Simulation summary

polar orthorhombic (Pca21) HfO2 with Mg on 3.12% of the cation sites, compensating vacancies on 1.56% of the O sites and uncompensated vacancies on 1.56% of the O sites, stress-free, one quasi-random Hf31MgO62 cell, single domain, axis 1 the long one and 3 along the polarization as counted from fluorite; r²SCAN+rVV10 (remark: not checked against measurements); piezoelectric charge coefficient (d33): -2.2 pm/V; piezoelectric charge coefficient (d31): -2.0 pm/V; piezoelectric charge coefficient (d32): -1.8 pm/V; piezoelectric charge coefficient (d15): -2.3 pm/V; piezoelectric charge coefficient (d24): 7.2 pm/V; d33,f (clamped film, along c): -3.41 pm/V